Computed values

Calculations on niobium molybdenum nitride (Nb<sub>2</sub>MoN<sub>3</sub>) (P-6m2) with PET-MAD-S 1.6 (machine-learned potential) yield a ΔH<sub>f</sub> of -1.03 eV/atom.
Calculations on Ti<sub>2</sub>TaAl<sub>5</sub> intermetallic (P4/mmm) with RPBE yield a ΔH<sub>f</sub> of -0.35 eV/atom.
With DFT-PBEsol, we obtain for ZrPtSi (F-43m) a ΔH<sub>f</sub> of -1.06 eV/atom.
With DFT-PBE, we obtain for TaV<sub>2</sub>CN<sub>2</sub> (P3m1) (remark: doubtful: it includes the strain energy of another functional's geometry) a ΔH<sub>f</sub> of -0.75 eV/atom.